Computed values

[DFT (PBE)] WC-type niobium nitride (P-6m2, No. 187), O_N, 1 out of 18: density of states within about 0.4 eV of the Fermi energy = 0.095 states/eV per atom
[DFT (PBEsol)] rhombohedral GaScO3 (R-3, No. 148): bulk modulus = 201 GPa